SnHfS2Se2 (P2/m, #10), nanosheet, 2 ML / LDA / work function 6.12 eV
Ni2GeSi (100) (Pmn2_1, #31), 5.1 Å slab / LDA / work function 4.58 eV
BiCrS2Br2 (Pmm2), sheet, 2 layers / vdW-DF2 (remark: doubtful) / work function 6.40 eV
gamma-P3N5 (Imm2), (100) surface, 3.9 Å film / PBEsol / work function 5.02 eV
AlIrMnTa (110) (F-43m, #216), 8.5 Å slab / LDA (remark: doubtful) / work function 4.88 eV
GeSb2Se4, substitutional As on the Se site (As_Se) (next to 3 Sb) in a sheet, +2.4% in-plane biaxial strain, 25% As doping / r²SCAN (remark: doubtful) / work function 5.91 eV
ReWS4 (Cm, #8), nanosheet, number of layers: 1 / LDA / work function 4.58 eV
YInN2 (P4/mmm), (110) surface, 9.5 Å film / PBE / work function 3.63 eV